According to r2SCAN+rVV10, a full inhibitor layer of trimethylamine (bound by NMe3 → C3H8N* + ½ H2) on clean (110) surface of molybdenum (inhibitor coverage 3.3 nm⁻² (molecules), 1.54 nm² cell) (remark: its electronic state is in doubt) has a work function of 2.33 eV. According to a collision-limit estimate on CCSD(T)//PBE0-D3(BJ), the gas-phase reaction AsCl → As + Cl (remark: not checked against measurements) has an upper limit of log10 k∞ (k∞ in s⁻¹) at 200 °C of -17.0, an upper limit of log10 k∞ (k∞ in s⁻¹) at 300 °C of -11.5 and an upper limit of log10 k∞ (k∞ in s⁻¹) at 400 °C of -7.6.